Q: What does r2SCAN+rVV10 give for the reaction B-N + NH3 → B-NH2 + H-N of one molecule with one B-N bond in amorphous SiBCN with 8% H (modelled as Si28B24N54C8H10) (at one 1.48 Å bond picked for a low transition state, with the attacked B bonded to 2 N and 1 C, and the leaving N to 2 B and 1 Si at angles of 102° and 112° to the bond, with the molecule beside it, before it reacts) (remark: the glass is a bond-switching model)?
A: The distance from the attacked B to the leaving N is 1.60 Å, the distance from the attacked B to the molecule's N is 1.62 Å, the distance from the molecule's N to the transferred H is 1.03 Å and the distance from the leaving N to the transferred H is 2.59 Å.